DFT results

Within optB88-vdW, a neutral H interstitial in CaCoS2O8 (space group C2/m) (36-atom cell) is found to have a calculated HOMO-LUMO gap of 0.000 eV.